Crystal	Space group	Method	Average imaginary part of the interband relative permittivity (800–2500 nm)
Co₃Si₄	#62	r2SCAN	11
Sc₄Bi₂N	#139	r2SCAN	24
TiTaP₂	#164	r2SCAN	30
CuRhTe4	P2/m	r²SCAN+rVV10	28
monoclinic cobalt monogermanide	-	r2SCAN	21
TiPd₂Ag	#123	r2SCAN	24
MgVIr₂	#123	r2SCAN	27
Sr₄Ga₂Bi₅	#10	r²SCAN+rVV10	27
LaMg2Pd2Sn2	R-3m	r2SCAN	26
MgZr₁₂Al₃	#123	r2SCAN	52
HfTi₂AuN	#123	r2SCAN	25
Ca4PdGe3	Pmm2	r2SCAN	14